r2SCAN meta-GGA run on cubic ZrHf3N4 (Pm-3m, no. 221) finished: calculated electronic band gap = 0.00 eV